Computed values

gaseous Pt(PF3)3⁺, doublet, cation of: tris(trifluorophosphine)platinum by ωB97X-D3(BJ) → length of the shortest bond between central Pt and ligand P 2.235 Å, longest centre–ligand distance r_max(Pt–P) 2.282 Å, smallest P–Pt–P bond angle 98 deg, largest phosphorus–platinum–phosphorus bond angle 163 deg